Computed values

MgCuZn [Imma, orthorhombic] was studied in r2SCAN, where its magnetic moment equals 0.00 Bohr magnetons per atom. cubic perovskite RbPaO<sub>3</sub> was studied in r2SCAN, where its cell volume per atom equals 16.8 Å^3/atom. The (001) surface of CsCoSn<sub>4</sub> [I4/mcm, tetragonal] (no spin) was studied in PBE, where its electron work function equals 1.30 eV. Within RPBE harmonic vibrations, Pt/Ni/Rh(111), 150 °C is found to have a metal–adsorbate stretching frequency of CO adsorbed atop of 433 cm-1. SrAl<sub>2</sub>S<sub>4</sub> [I-42d, tetragonal] was studied in r²SCAN+U, at the ground state's structure, where its Eu²⁺ 5d level depth below the CBM (est.) equals 0.59 eV. Pt<sub>2</sub>AgSn<sub>2</sub> [P-3m1, trigonal] was studied in r2SCAN, where its calculated band gap equals 0.00 eV. Within r2SCAN, the (112) surface of ZrCuSiP [P4/nmm, tetragonal] is found to have a molecular NH<sub>3</sub> adsorption energy (DFT, r2SCAN) of -1.24 eV. Within PBEsol, Ti on 2-plane MgS on InP(110) is found to have a W<sub>sep</sub> of 1.24 J/m². Within r²SCAN+D4, ThOSe [P4/nmm] is found to have an E<sub>form</sub> of -3.27 eV atom⁻¹. Ac<sub>2</sub>BiI<sub>2</sub> [R-3m, rhombohedral] was studied in r²SCAN+rVV10, where its E<sub>form</sub> equals -1.51 eV atom⁻¹. Ga-doped Si with a doping level of 10^20.4 cm⁻³ and a growth temperature of 900 °C was studied in HSE (25% exact exchange in Si, 33% in Ge) defect energies in mass action, where its base-10 logarithm of the hole concentration per cm³ equals 20.40 and its dopant supersaturation equals 0.451 eV. Within optB86b-vdW, Rb<sub>4</sub>In<sub>2</sub>O<sub>3</sub> [C2/m, monoclinic] is found to have a cell volume per atom of 25.6 Å^3/atom. GaAlS<sub>3</sub> [C2/m, monoclinic] was studied in r²SCAN+D4, where its cell volume per atom equals 18.7 Å^3/atom. Within r2SCAN, LaRe4Al8 [I4/mmm] is found to have a cell volume per atom of 16.6 Å^3/atom. Ag<sub>3</sub>RhBr<sub>6</sub> [P2<sub>1</sub>/c, monoclinic] was studied in HSE06, where its calculated lowest direct bandgap equals 2.11 eV. The (0001) surface of Lu<sub>2</sub>In [P6<sub>3</sub>/mmc, hexagonal] was studied in PBE, where its E<sub>surf</sub> equals 1.18 J/m². Within r²SCAN+U, PbMnO3 [Pm-3m] is found to have a highest magnetic moment on any atom of 2.87 μB, a saturation magnetization of 0.61 T, a modulus of the electron spin polarization P(E<sub>F</sub>) of 89 % and a ferromagnetic stabilization energy relative to the lowest competing magnetic order of 12.5 meV per magnetic atom. AcPt<sub>2</sub>Si<sub>2</sub> [C2/m, monoclinic] was studied in r2SCAN, where its density ρ equals 11.58 g cm⁻³, its formation energy with respect to competing phases equals 28 meV per atom, its cohesive energy (E<sub>coh</sub>) equals 5.92 eV atom⁻¹ and its density of states at the Fermi energy equals 0.42 per eV per atom. Within r2SCAN, spinel MgIn2O4 [Fd-3m] is found to have a cell volume per atom of 12.8 Å^3/atom. Within band alignment (HSE06, as a correction to r²SCAN), the (0001) surface of ilmenite-type NaBiO<sub>3</sub> (against: water) is found to have a height of the HSE06 conduction band edge above the water reduction level at pH 7 of -0.22 eV, a HSE06 driving force for water oxidation at pH 7 of 1.64 eV and a min(HER margin, OER margin) at pH = 7 from HSE06 of -0.22 eV. A H interstitial defect in VSbO<sub>5</sub> [C2/c, monoclinic] was studied in r²SCAN+rVV10, against HSE06's band edges, where its donor level of interstitial hydrogen below the conduction-band minimum equals 0.47 eV and its ionization energy of the deepest defect level, measured from the nearer band edge equals 0.47 eV. Within r2SCAN, CsZrF<sub>5</sub> [C2/c, monoclinic] is found to have a cell volume per atom of 19.6 Å^3/atom. PtTeIBr [P2<sub>1</sub>/m, monoclinic] was studied in optB86b-vdW, where its cell volume per atom equals 27.6 Å^3/atom. ferroelectric NaNO<sub>2</sub> was studied in r2SCAN, where its magnetic moment equals 0.00 Bohr magnetons per atom. Within r2SCAN, MgRhSb [F-43m, cubic] is found to have a cell volume per atom of 19.9 Å^3/atom. The (101) surface of LiMo<sub>6</sub>S<sub>8</sub> [P1, triclinic] was studied in r2SCAN (remark: perhaps lowered by a distortion), where its E<sub>surf</sub> equals 0.54 J/m². Within r²SCAN+rVV10, the (100) surface of UO<sub>2</sub>Br<sub>2</sub> [Cmce, orthorhombic] is found to have an ionization energy (IE) calculated with a semilocal XC functional of 8.19 eV and an EA (semi-local DFT) of 6.29 eV. Within PBE, SrRu<sub>2</sub>Si<sub>2</sub> [I4/mmm, tetragonal] is found to have a density ρ of 6.22 g cm⁻³, a cohesive energy (E<sub>coh</sub>) of 5.51 eV atom⁻¹ and a density of states at the Fermi energy of 0.39 per eV per atom. Si: silicon with 3 Ag and 1 H added, structure 292d40 was studied in PBEsol, where its energy change from the start equals -0.94 eV. WS<sub>2</sub>–MoS<sub>2</sub> mixed crystal with 20% MoS<sub>2</sub> and Nb impurities at a density of 10^20.6 cm⁻³ (growth conditions: 700 °C, anion share 0.8) was studied in r²SCAN (remark: an upper limit), where its common logarithm of the compensating charge per cubic centimetre equals 12. Within HSE06, KCuNb<sub>2</sub>O<sub>6</sub> [C2/m, monoclinic] is found to have a calculated lowest direct bandgap of 3.19 eV. Within r2SCAN, K<sub>2</sub>HfTeO<sub>6</sub> [Fm-3m, cubic] is found to have a magnetic moment of 0.00 Bohr magnetons per atom.